First-principles data

Task: estimate the PET-OMat-S (machine-learned potential) result for HfWTa2Si4 (Pm).
Answer: modulus of rigidity (Hill average) 96.64 GPa, Hill Young's modulus EH 248.9 GPa, polycrystalline Poisson's ratio ν (Hill average) 0.288, speed of sound (longitudinal, polycrystalline) 5.384 km/s, transverse sound velocity vt of the polycrystalline aggregate 2.940 km/s and Debye temperature from elastic constants 391.2 K

Q: What does r²SCAN give for hexagonal ReB₂?
A: The calculated band gap is 0.00 eV.

Q: What does GGA-PBEsol give for Ga2CO (P-6m2)?
A: The ρ_calc is 5.991 g/cm³, the ⟨dNN⟩ is 2.015 Å, the lattice constant a is 3.490 Å, the unit-cell edge length c is 4.401 Å and the average distance from the Ga site to its 5 nearest neighbors is 2.089 Å.

Q: What does LDA give for O3 Pb1 Sn1 (Amm2) (-3.6% biaxial strain parallel to (001), zero out-of-plane strain) (remark: doubtful)?
A: The strain energy Es is 45.62 meV atom⁻¹.